DFT results

1. orthorhombic Mo2Ti2C3N in Cmmm: HSE06 enthalpy of formation -0.63 eV/atom
2. cubic AlIrZrMg in F-43m: PBEsol (remark: without LO-TO splitting) highest-frequency Γ mode without LO–TO splitting 337 cm⁻¹
3. tetragonal In4Co in I4/mmm: PBEsol volume per atom 22.3 Å³/atom
4. hexagonal PuCl3 in P6_3/m, +1.5% (0001) biaxial strain: SOGGA total magnetic moment per atom 1.25 μ_B/atom
5. trigonal Pd2CaRaO6 in P3m1: MS1 directionally averaged hole effective mass (harmonic mean) 2.842 m_0
6. monoclinic Te4O4SeS3 in Cm: r²SCAN+D3(BJ) volume per atom 19.3 Å³/atom
7. Y4RuAg3 in P4/mmm: LDA DOS within ~0.2 eV of E_F 0.720 states/eV per atom
8. BeCdO2 in I-42d, at 12 GPa: PET-OMat-S (machine-learned potential) volume per atom 10.0 Å³/atom
9. cubic CuTi3 in Pm-3n: EAM (force field) compression modulus 96 GPa
10. tetragonal AuNaK2O in P4/mmm: SevenNet-l3i5+D3(BJ) (machine-learned potential) min. optical phonon freq. at Γ (imag. as negative) 41.63 cm⁻¹
11. GaSi2HS in P3m1: rev-vdW-DF2 modulus of rigidity (Hill average) 22.79 GPa, Young's modulus (Voigt–Reuss–Hill average) 55.10 GPa, second-order elastic constant C11 121.1 GPa, second-order elastic constant C12 30.50 GPa, second-order elastic constant C13 11.25 GPa
12. monoclinic K3Cs5S2Se2 in Cm, ε_[100] = +2.4%, uniaxial: HSE06 calculated VBM–CBM gap 2.76 eV
13. rhombohedral Li2TeI6 in R-3: PET-OMat-S+D3(BJ) (machine-learned potential) enthalpy of formation -0.95 eV/atom
14. Ag4I3Cl in Pm-3m: GFN1-xTB (tight binding) modulus of rigidity (Hill average) 14.69 GPa, Young's modulus (Voigt–Reuss–Hill average) 40.48 GPa, maximum zone-centre phonon frequency ω_max of the modelled cell 127.2 cm⁻¹, polycrystalline Poisson's ratio ν (Hill average) 0.378, isotropic aggregate V_P 3.414 km/s, isotropic aggregate V_S 1.514 km/s
15. monoclinic LuSbI6 in C2, (001)-plane biaxial strain: +2%, cell clamped out of plane: rVV10 min. optical phonon freq. at Γ (imag. as negative) 31.89 cm⁻¹
16. BaMgAu2Si2 in P-3m1: PBEsol intrinsic resistivity at 300 K 39.9 μΩ-cm